Simulation summary

crystal & symmetry & functional & result \\
\hline
Gd₄Zr₃O₁₂ & P1̄ & r²SCAN & electrons per atom (filled shells, Gd 5d) 1.2; band centre from the valence band top (filled shells, Gd 5d) -2.52 eV; electrons per atom (filled shells, Gd 4f) 7.1; band centre from the valence band top (filled shells, Gd 4f) -1.93 eV; electrons per atom (filled shells, Zr 4d) 1.7; band centre from the valence band top (filled shells, Zr 4d) -2.95 eV \\
Nb₃V₃Rh₂ & R32 & r²SCAN & electrons per atom (filled shells, Nb 4d) 4.3; band centre from the Fermi level (filled shells, Nb 4d) -2.40 eV; electrons per atom (filled shells, V 3d) 3.8; band centre from the Fermi level (filled shells, V 3d) -1.74 eV; electrons per atom (filled shells, Rh 4d) 8.1; band centre from the Fermi level (filled shells, Rh 4d) -3.49 eV \\
ZnGeF₄ & P1̄ & r²SCAN+rVV10 & electrons per atom (filled shells, F 2p) 5.7; band centre from the valence band top (filled shells, F 2p) -3.97 eV \\
Sr8Bi5S & I-4 & r²SCAN+rVV10 & electrons per atom (filled shells, Bi 6s) 1.8; band centre from the Fermi level (filled shells, Bi 6s) -9.71 eV; electrons per atom (filled shells, Bi 6p) 4.8; band centre from the Fermi level (filled shells, Bi 6p) -1.09 eV; electrons per atom (filled shells, S 3p) 5.4; band centre from the Fermi level (filled shells, S 3p) -2.80 eV \\
SrRh₂PdGa₄ & R3̄m & r²SCAN & electrons per atom (filled shells, Ga 4p) 2.2; band centre from the Fermi level (filled shells, Ga 4p) -3.35 eV \\
Y₂Si₃O₃N₄ & P4̄2₁m & r²SCAN & electrons per atom (filled shells, Y 4d) 1.2; band centre from the valence band top (filled shells, Y 4d) -3.25 eV; electrons per atom (filled shells, Si 3p) 1.0; band centre from the valence band top (filled shells, Si 3p) -4.79 eV; electrons per atom (filled shells, O 2p) 5.0; band centre from the valence band top (filled shells, O 2p) -4.63 eV \\
Zn₆P₅ & R3̄c & r²SCAN & electrons per atom (filled shells, Zn 3d) 10; band centre from the Fermi level (filled shells, Zn 3d) -6.89 eV; electrons per atom (filled shells, P 3p) 4.4; band centre from the Fermi level (filled shells, P 3p) -2.77 eV \\
RbTiSnCl₆ & C2 & r²SCAN+U+rVV10 & electrons per atom (filled shells, Sn 5p) 1.3; electrons per atom (filled shells, Cl 3p) 5.5; band centre from the valence band top (filled shells, Cl 3p) -3.09 eV \\
NbNi₁₅Sn₄ & P4/mmm & r²SCAN & electrons per atom (filled shells, Nb 4d) 4.3; band centre from the Fermi level (filled shells, Nb 4d) -3.71 eV; electrons per atom (filled shells, Ni 3d) 8.9; band centre from the Fermi level (filled shells, Ni 3d) -2.02 eV; electrons per atom (filled shells, Sn 5s) 1.5; band centre from the Fermi level (filled shells, Sn 5s) -8.72 eV \\
YPdCuSn₂ & I4̄m2 & r²SCAN & electrons per atom (filled shells, Y 4d) 2.0; band centre from the Fermi level (filled shells, Y 4d) -2.07 eV; electrons per atom (filled shells, Pd 4d) 9.4; band centre from the Fermi level (filled shells, Pd 4d) -3.39 eV; electrons per atom (filled shells, Cu 3d) 9.8; band centre from the Fermi level (filled shells, Cu 3d) -3.17 eV \\
PbEr₂Se₄ & Pnma & r²SCAN+rVV10 & electrons per atom (filled shells, Pb 6s) 2.0; band centre from the valence band top (filled shells, Pb 6s) -7.17 eV; electrons per atom (filled shells, Pb 6p) 1.4; electrons per atom (filled shells, Er 5d) 1.8; electrons per atom (filled shells, Se 4p) 4.7; band centre from the valence band top (filled shells, Se 4p) -1.91 eV \\
Ba₃Rh₇In₂ & R3̄m & r²SCAN & electrons per atom (filled shells, Ba 5p) 5.9; band centre from the Fermi level (filled shells, Ba 5p) -13.03 eV; electrons per atom (filled shells, Rh 4d) 8.5; band centre from the Fermi level (filled shells, Rh 4d) -1.81 eV; electrons per atom (filled shells, In 5s) 1.2; band centre from the Fermi level (filled shells, In 5s) -5.92 eV \\
Cs₃Rb₃AlF₈ & R3̄m & r²SCAN & electrons per atom (filled shells, Cs 5p) 5.9; band centre from the Fermi level (filled shells, Cs 5p) -10.87 eV; electrons per atom (filled shells, Rb 4p) 6.0; band centre from the Fermi level (filled shells, Rb 4p) -13.26 eV; electrons per atom (filled shells, Al 3p) 0.5; band centre from the Fermi level (filled shells, Al 3p) -8.26 eV \\
ordered V₂Ga₂.₅Al₀.₅ & P4/m & r²SCAN & electrons per atom (filled shells, Al 3p) 2.3; band centre from the Fermi level (filled shells, Al 3p) -4.01 eV \\
YTOS (Y₂Ti₂O₅S₂) & I4/mmm & r²SCAN & electrons per atom (filled shells, S 3p) 4.8; band centre from the valence band top (filled shells, S 3p) -1.73 eV \\
Sr3Ni6As2P4 & Immm & r²SCAN & electrons per atom (filled shells, P 3p) 4.1; band centre from the Fermi level (filled shells, P 3p) -4.18 eV \\
V₆GaGe & Pm3̄ & r²SCAN & electrons per atom (filled shells, Ge 4s) 1.4; band centre from the Fermi level (filled shells, Ge 4s) -9.66 eV; electrons per atom (filled shells, Ge 4p) 3.3; band centre from the Fermi level (filled shells, Ge 4p) -3.67 eV \\
Sc₂PtAl₃ & P6₃/mmc & r²SCAN & electrons per atom (filled shells, Sc 3d) 1.8; band centre from the Fermi level (filled shells, Sc 3d) -1.81 eV; electrons per atom (filled shells, Pt 5d) 9.0; band centre from the Fermi level (filled shells, Pt 5d) -4.28 eV; electrons per atom (filled shells, Al 3p) 2.5; band centre from the Fermi level (filled shells, Al 3p) -3.51 eV \\
C₈H₁₂BClN₄Se₂Zn & P1̄ & r²SCAN+rVV10 & electrons per atom (filled shells, Zn 3d) 10; band centre from the valence band top (filled shells, Zn 3d) -6.32 eV; electrons per atom (filled shells, B 2p) 2.1; band centre from the valence band top (filled shells, B 2p) -4.44 eV; electrons per atom (filled shells, C 2p) 2.7; band centre from the valence band top (filled shells, C 2p) -5.81 eV \\
C26H32N2O8 & P-1 & r²SCAN+rVV10 & electrons per atom (filled shells, C 2p) 2.7; band centre from the valence band top (filled shells, C 2p) -4.63 eV; electrons per atom (filled shells, H 1s) 0.7; band centre from the valence band top (filled shells, H 1s) -5.27 eV; electrons per atom (filled shells, O 2p) 4.7; band centre from the valence band top (filled shells, O 2p) -3.95 eV \\
ordered Sr₀.₂₅Ca₀.₇₅Al₂ & R3m & r²SCAN & electrons per atom (filled shells, Al 3p) 2.5; band centre from the Fermi level (filled shells, Al 3p) -2.70 eV \\
FeAl2S4 & I-42m & r²SCAN & electrons per atom (filled shells, Fe 3d) 6.4; band centre from the valence band top (filled shells, Fe 3d) -2.93 eV; electrons per atom (filled shells, Al 3p) 1.6; electrons per atom (filled shells, S 3p) 4.8; band centre from the valence band top (filled shells, S 3p) -3.56 eV \\
C4H15N9O12 & P-1 & r²SCAN+rVV10 & electrons per atom (filled shells, N 2p) 2.8; band centre from the valence band top (filled shells, N 2p) -7.26 eV \\
Y₅Ga₂Sn₂ & Cmce & r²SCAN & electrons per atom (filled shells, Sn 5s) 1.4; band centre from the Fermi level (filled shells, Sn 5s) -7.11 eV; electrons per atom (filled shells, Sn 5p) 3.1; band centre from the Fermi level (filled shells, Sn 5p) -1.67 eV \\